| Crystal | Symmetry | Case | Method | Cell volume per atom [Å³/atom] |
|---|---|---|---|---|
| β-InSe | P63/mmc, #194 | -2% [0001] uniaxial strain | r2SCAN+D3(BJ) | 29.3 |